Calculated properties

formula & space group & case & method & result \\
\hline
orthorhombic CdZn3S2Se2 & Amm2 & - & DFT-PBEsol & bulk modulus B 66 GPa \\
tetragonal ordered W0.5Mo0.5Rh & P4/mmm & - & SOGGA & formation enthalpy -0.19 eV atom⁻¹ \\
tetragonal ordered Sc0.5Al0.5N & P4/mmm & +2.4% biaxial strain in the (001) plane, other dimensions held & DFT-r2SCAN & strain energy per atom 17.89 meV atom⁻¹; average in-plane normal stress (+ tensile, − compressive) 11.50 GPa \\
monoclinic In3GaAlP5 (indium gallium aluminum phosphide) & Cm & at 4 GPa & DFT-HSE06 & average volume per atom 22.4 A^3/atom \\
NbZrCGe & P-6m2 & - & DFT-PBEsol & density of electronic states g(E) within roughly 0.2 eV on either side of the Fermi level 0.571 states/eV per atom; Voigt–Reuss–Hill shear modulus 71.48 GPa; E_Hill 189.7 GPa; C11 234.3 GPa; C12 154.3 GPa; C13 150.6 GPa \\
hexagonal YInO3 (yttrium indium oxide) & P63/mmc & - & MACE-MPA-0 (machine-learned potential) & frequency of the lowest Γ-point optical mode (negative values denote imaginary frequencies) -72.07 1/cm \\
hexagonal SrNiCuSi (strontium nickel copper silicide) & P63mc & - & PET-OMat-S (machine-learned potential) & formation enthalpy -0.39 eV atom⁻¹ \\
cubic intermetallic MgZrRu4 & F-43m & on the lattice of MgZrFe4 & DFT-HSE06 & density of electronic states g(E) within roughly 0.2 eV on either side of the Fermi level 0.614 states/eV per atom \\